Computed values

TaMoSi3C5 (space group R3m) by DFT-PBEsol -> volume 11.5 Å³/atom
trigonal Ti2Si2MoC5 (space group P3m1, trigonal) by DFT-r2SCAN -> energy of formation -0.06 eV/atom
monoclinic In2KTlO2 (space group Cm, monoclinic), at 8 GPa by DFT-r2SCAN -> volume 18.6 Å³/atom
LuOI (space group P4/nmm), on the lattice of NpOI by LDA+U -> calculated smallest direct gap 3.067 eV
BePb3Te3S (space group R3m), on the lattice of BeHg3Te3S by HISS+SOC -> calculated band gap 0.00 eV
hexagonal Fe6HfGe4Si2 (space group P6/mmm, hexagonal) by DFT-PBEsol (remark: doubtful) -> net moment 0.00 μB/atom
cubic Ge3Cl8 (space group F-43c, cubic), at 4 GPa by PBEsol+D3(BJ) -> hole mass (harmonic mean over directions) 4.859 m_e
La2In2SeS5 (space group Cm), on the lattice of Y2In2SeS5 by HSE06+D3 -> mean distance to the nearest neighbour 2.559 Å, mean distance from the La site to its 6 nearest neighbours 2.848 Å
orthorhombic Pb5Ge2Sn3 (space group Imm2, orthorhombic), +2% biaxial strain in the (010) plane by DFT-PBEsol -> density of states within about 0.2 eV of the Fermi level 0.240 states/eV per atom, energy relative to the unstrained cell 4.877 meV/atom, mean in-plane stress, positive in tension 1.004 GPa
Fe14CoIn (space group Cmmm) by DFT-PBEsol -> energy of formation 0.08 eV/atom
orthorhombic C5H7F2N5 (space group Pnma, orthorhombic) by r²SCAN+D3(BJ) -> energy of formation -0.46 eV/atom
hexagonal MgBaNH (space group P63mc, hexagonal) by DD-r²SCANH -> calculated smallest direct gap 3.304 eV, median energy of the optical transitions 6.312 eV
orthorhombic Al2PAs (space group Pmn21, orthorhombic), +2.4% uniaxial strain along [010] by DFT-PBEsol -> lattice constant a 3.906 Å, lattice constant b 13.95 Å, lattice constant c 6.431 Å, density 3.031 g/cm³, mean distance to the nearest neighbour 2.402 Å, shortest distance from As to its first shell of neighbours 2.445 Å
SnSe (space group P21/m), -3% uniaxial strain along [100] by rVV10 -> longest distance from Sn to its first shell of neighbours 3.055 Å, mean transverse strain 0.901 %
Cu3Ti-type SnCu3 by DFT-PBEsol -> density of states within about 0.2 eV of the Fermi level 0.265 states/eV per atom
rhombohedral In3ScS6 (space group R-3, rhombohedral), -1% biaxial strain in the (10-10) plane by DFT-r2SCAN (remark: doubtful) -> hole mass (harmonic mean over directions) 0.925 m_e